DFT results

formula & case & functional & remark & nuclear quadrupole coupling constant C_Q of ¹⁷O [MHz] \\
\hline
InGaZnO$_{4}$ in the amorphous phase & O atom (bonded to 1 In, 1 Ga and 1 Zn at 1.84 to 2.13 Å) (the lower in coupling of 2 such), defect-free, quenched sample 5 & r2SCAN with semicore states & such values missed their lab check; a learned potential made the glass & 3.63 \\